Crystal; Functional; Shortest F-Cu distance (adsorbate F, surface Cu) [angstrom]
atomic F on Cu(111); rev-vdW-DF2; 2.08